First-principles data

According to CHGNet 0.3.0 (machine-learned potential), Li2TiMoO6 (R3) has a bulk modulus K of 68 GPa.
At the PET-OMAD-S (machine-learned potential) level, CdMgSeTe (P4/mmm) shows a stiffness matrix element C44 of 23.15 GPa, a ν (Hill average) of 0.294, a speed of sound (longitudinal, polycrystalline) of 4.094 km s⁻¹, a polycrystalline shear wave velocity of 2.212 km s⁻¹ and a Debye temperature from elastic constants of 254.5 K.